| Crystal | Space group | Functional | Result | experiment |
|---|---|---|---|---|
| BaCu2Ga | R-3m, rhombohedral | DFT (r2SCAN) | formation energy from the elements -0.25 eV atom⁻¹ | - |
| NbSe5 | P-1, triclinic | r2SCAN+rVV10 | density 5.28 g cm⁻³; cohesive energy 3.86 eV atom⁻¹ | - |
| Ti3Mn2Rh | P-3m1 | DFT (r2SCAN) | theoretical bandgap 0.00 eV | - |
| D022-TiGa3 | I4/mmm, tetragonal | DFT (PBEsol) | theoretical bandgap 0.00 eV | band gap = 0 eV (tetragonal, a metal, no gap) |